Sb3Te2 [R-3m]; PBEsol; lowest Γ-point phonon frequency excluding acoustic modes (imaginary reported as negative): 49.93 1/cm
Pd8Au3 intermetallic [No. 12]; MACE-MPA-0 (machine-learned potential); lowest Γ-point phonon frequency excluding acoustic modes (imaginary reported as negative): 54.94 1/cm